Crystal & Method & Total energy change from the initial state [eV] \\
\hline
Si: silicon with 2 Si added, structure bbde5a & PBEsol & -0.56 \\
HfO2: monoclinic HfO2 with 1 F, 1 La and 1 O added, and 1 Hf removed, in charge state −2, structure 4abe31 & PBEsol & 1.13 \\